First-principles data

compound & functional & remark & result \\
\hline
chalcopyrite AgAlTe₂(110)/tetragonal MgF₂(100) heterojunction & r2SCAN+rVV10 with HSE06 band edges & - & valence offset (film less substrate) 6.08 eV; conduction offset (film less substrate) -1.59 eV \\
fcc Al(110) on a cubic Ca₃SnO(110) substrate & r2SCAN+rVV10 & this method failed a lab check: work of separation & work of separation 1.38 J/m² \\
cubic CaO(100) on a spinel ZnAl₂S₄(110) substrate & r2SCAN+rVV10 & - & work of separation 0.702 J/m²; shortest distance across 1.77 Å; interface dipole -1.85 eV \\
cubic HfRu(110) on a cubic Ge(110) substrate & r2SCAN+rVV10 & - & shortest distance across 2.51 Å; interface dipole -0.191 eV \\
Pm-3m NdHg(100) on Ima2 Ca2Al2O5(110) & r2SCAN+rVV10 & this method failed a lab check: work of separation & work of separation 1.79 J/m² \\
tetragonal AgLaOS(001) covered by L10 MnPt(001) & r2SCAN+rVV10 with HSE06 band edges & this method failed a lab check: a barrier's change between two metals on one substrate & electron barrier 1.76 eV; hole barrier 0.636 eV \\
hexagonal Ti₂InN(0001) on a cubic Ba₂MgWO₆(110) substrate & r2SCAN+rVV10 & - & shortest distance across 2.04 Å; interface dipole 2.00 eV \\
Fddd TiSi2(010) on P42/nmc HfO2(001) & r2SCAN+rVV10 & this method failed a lab check: work of separation & work of separation 1.38 J/m² \\
hexagonal Hf(0001) on a cubic ZnS(110) substrate & r2SCAN+rVV10 & - & shortest distance across 2.45 Å; interface dipole 0.516 eV \\
Im-3m W(110) on Ibam SiSe2(110) & r2SCAN+rVV10 with HSE06 band edges & this method failed a lab check: a barrier's change between two metals on one substrate & electron barrier 0.737 eV; hole barrier 1.92 eV \\
tetragonal TiAl(110) on a hexagonal TaB₂(10-11) substrate, lattice match 2 & r2SCAN+rVV10 & - & work of separation 3.43 J/m²; shortest distance across 2.17 Å; contact potential -0.287 eV \\
Heusler Co₂FeGa(110) surface & r2SCAN & - & surface energy 2.2 J/m² \\
cubic AgCl(100) covered by cubic TiN(100) & r2SCAN+rVV10 with HSE06 band edges & this method failed a lab check: a barrier's change between two metals on one substrate & electron barrier 0.705 eV; hole barrier 1.65 eV \\
fcc Cu(110) on an orthorhombic Si₂CN₄(100) substrate & r2SCAN+rVV10 & this method failed a lab check: work of separation & work of separation 1.44 J/m² \\
tetragonal TlInSe₂(211) covered by tetragonal TaMoN(001) & r2SCAN+rVV10 with HSE06 band edges & this method failed a lab check: a barrier's change between two metals on one substrate & electron barrier -0.174 eV; hole barrier 1.12 eV \\
trigonal Te(10-10) on a monoclinic As₂Te₃(201) substrate & r2SCAN+rVV10 & - & work of separation 0.251 J/m²; shortest distance across 3.45 Å; interface dipole 0.0651 eV \\